With r²SCAN, we obtain for a (001)-oriented surface of Si3C (Cmcm, No. 63) (5.0 Å film) a surface energy of 1.63 J/m2. With PET-MAD-S 1.6 (machine-learned potential), we obtain for a (100)-oriented surface of TlHF2 (I4/mcm, No. 140) (14.6 Å film) a surface energy of 0.19 J/m2.